Simulation summary

Q: What does r2SCAN meta-GGA give for a (01-12)-oriented surface of Sr7Ta2O12 in R32 (remark: on (01−12), C next to Sr, H to O and Sr)?
A: The energy barrier for dissociating gaseous CH4 on the surface (r²SCAN) is 0.42 eV, the dissociation barrier of adsorbed CH4 (r2SCAN) is 0.66 eV and the transition-state energy ETS for dissociative adsorption of CH4 (r²SCAN) is 0.42 eV.

Q: What does r2SCAN meta-GGA give for a (010)-oriented surface of Y3Ru in Pnma (remark: on (010), next to Y)?
A: The energy barrier for dissociating gaseous CH4 on the surface (r²SCAN) is 0.55 eV, the dissociation barrier of adsorbed CH4 (r2SCAN) is 0.68 eV, the transition-state energy ETS for dissociative adsorption of CH4 (r²SCAN) is 0.55 eV and the r2SCAN dissociative adsorption energy of CH4 (adjacent fragments) is -1.21 eV.

Task: estimate the r2SCAN meta-GGA result for a (0001)-oriented surface of TcGaAl in P3212 (remark: on (0001), next to Tc).
Answer: energy barrier for dissociating gaseous CH4 on the surface (r²SCAN) 0.47 eV, dissociation barrier of adsorbed CH4 (r2SCAN) 0.64 eV, transition-state energy ETS for dissociative adsorption of CH4 (r²SCAN) 0.47 eV and r2SCAN dissociative adsorption energy of CH4 (adjacent fragments) 0.07 eV

Q: What does r2SCAN meta-GGA give for a (112)-oriented surface of Sc4Ru2ZnGa in P4/mmm (remark: on (112), C next to Sc, H to Ru and Sc)?
A: The energy barrier for dissociating gaseous CH4 on the surface (r²SCAN) is 0.43 eV, the dissociation barrier of adsorbed CH4 (r2SCAN) is 0.57 eV and the transition-state energy ETS for dissociative adsorption of CH4 (r²SCAN) is 0.43 eV.

Task: estimate the r2SCAN meta-GGA result for the (001) surface of ThSi2 in I41/amd (remark: on (001), C next to Th, H to Si and Th).
Answer: energy barrier for dissociating gaseous CH4 on the surface (r²SCAN) 1.66 eV, dissociation barrier of adsorbed CH4 (r2SCAN) 1.73 eV, transition-state energy ETS for dissociative adsorption of CH4 (r²SCAN) 1.66 eV and r2SCAN dissociative adsorption energy of CH4 (adjacent fragments) 1.45 eV

Task: estimate the r2SCAN meta-GGA result for a (0001)-oriented surface of La5Bi3 in P63/mcm (remark: on (0001), next to La).
Answer: energy barrier for dissociating gaseous CH4 on the surface (r²SCAN) 0.76 eV, dissociation barrier of adsorbed CH4 (r2SCAN) 0.91 eV and transition-state energy ETS for dissociative adsorption of CH4 (r²SCAN) 0.76 eV

Q: What does r2SCAN meta-GGA give for the (001) surface of Zr15N16 in Pmma (remark: on the first side of (001), next to Zr)?
A: The energy barrier for dissociating gaseous CH4 on the surface (r²SCAN) is 0.56 eV, the dissociation barrier of adsorbed CH4 (r2SCAN) is 0.74 eV, the transition-state energy ETS for dissociative adsorption of CH4 (r²SCAN) is 0.56 eV and the r2SCAN dissociative adsorption energy of CH4 (adjacent fragments) is -1.48 eV.

Q: What does r2SCAN meta-GGA give for the (0001) surface of Sc3Zr2Bi3 in P63/mcm (remark: on (0001), next to Zr)?
A: The energy barrier for dissociating gaseous CH4 on the surface (r²SCAN) is 0.23 eV, the dissociation barrier of adsorbed CH4 (r2SCAN) is 0.44 eV and the transition-state energy ETS for dissociative adsorption of CH4 (r²SCAN) is 0.23 eV.

Q: What does r2SCAN meta-GGA give for a (0001)-oriented surface of V13WS26 in P-3 (remark: on the W side of (0001), next to W)?
A: The energy barrier for dissociating gaseous CH4 on the surface (r²SCAN) is 0.24 eV, the dissociation barrier of adsorbed CH4 (r2SCAN) is 0.63 eV, the transition-state energy ETS for dissociative adsorption of CH4 (r²SCAN) is 0.24 eV and the r2SCAN dissociative adsorption energy of CH4 (adjacent fragments) is -0.64 eV.

Q: What does r2SCAN meta-GGA give for a (010)-oriented surface of ordered Mg0.25Zn0.75O in Pmc21 (remark: on (010), C next to Zn, H to O)?
A: The energy barrier for dissociating gaseous CH4 on the surface (r²SCAN) is 0.77 eV, the dissociation barrier of adsorbed CH4 (r2SCAN) is 0.95 eV, the transition-state energy ETS for dissociative adsorption of CH4 (r²SCAN) is 0.77 eV and the r2SCAN dissociative adsorption energy of CH4 (adjacent fragments) is 0.17 eV.

Task: estimate the r2SCAN meta-GGA result for a (10-10)-oriented surface of Sc3Hf2Ga3 in P63/mcm (remark: on the Sc side of (10−10), next to Sc).
Answer: energy barrier for dissociating gaseous CH4 on the surface (r²SCAN) 0.25 eV, dissociation barrier of adsorbed CH4 (r2SCAN) 0.50 eV and transition-state energy ETS for dissociative adsorption of CH4 (r²SCAN) 0.25 eV

Task: estimate the r2SCAN meta-GGA result for a (031)-oriented surface of Rh3GaAs2 in Pnma (remark: on (031), next to Rh).
Answer: energy barrier for dissociating gaseous CH4 on the surface (r²SCAN) 1.17 eV, dissociation barrier of adsorbed CH4 (r2SCAN) 1.25 eV and transition-state energy ETS for dissociative adsorption of CH4 (r²SCAN) 1.17 eV

Task: estimate the r2SCAN meta-GGA result for a (011)-oriented surface of Hf2Nb3AlSi2As in Pnma (remark: on (011), next to Hf).
Answer: energy barrier for dissociating gaseous CH4 on the surface (r²SCAN) 0.41 eV, dissociation barrier of adsorbed CH4 (r2SCAN) 0.78 eV and transition-state energy ETS for dissociative adsorption of CH4 (r²SCAN) 0.41 eV